DFT results

Calculations on an N vacancy near the interface of SiO2 on the polar faces of GaN (3.2 Å into the GaN from interface 2, the N face, (000-1), of GaN against SiO2, at a site bonded to 4 Ga) with HSE06 (remark: one site in one model; this method missed its lab check) yield an effective correlation energy U (charge 0) of -0.12 eV. Calculations on the rearranged defect that replaces one Zr with B in zirconium disilicide [No. 63] with r2SCAN (remark: not checked against measurements) yield a formation energy relative to that of B's most stable site (extreme Zr-rich limit, where a native defect costs no energy) of 4.66 eV, a formation energy relative to that of B's most stable site (extreme Si-rich limit, where a native defect costs no energy) of 0.00 eV and a formation energy relative to that of B's most stable site (chemical potentials midway between their two extremes) of 2.31 eV. With r2SCAN with half a core hole, we obtain for an O atom (neighbours In at 2.07 Å (which has 5 O), In at 2.10 Å (5 O), In at 2.18 Å (5 O), In at 2.46 Å (6 O)) in amorphous In-Ga-Zn oxide (In:Ga:Zn = 5:1:3) (defect-free, quenched sample 5, 1 eV broadening, energy scale calibrated to ZnO's measured peak) (remark: not checked against measurements; a learned potential made the glass) a peak cross-section of the O K-edge absorption (1st of 2 peaks) of 1.01 Mb and a peak cross-section of the O K-edge absorption (2nd of 2 peaks) of 1.23 Mb. Calculations on HCOOH* dissociation to CHOH* and O* on the Rh(211) surface at a Cp precoverage of 1.7 nm⁻² (1.78 nm² cell) with RPBE//rev-vdW-DF2 (remark: the barrier may be too high, as the path starts above the reactants' lowest state; the search may have missed a lower arrangement of the layer; the clean surface's cell may differ in width) yield an energy of the transition state less that on the clean surface, both relative to the gas of 0.52 eV.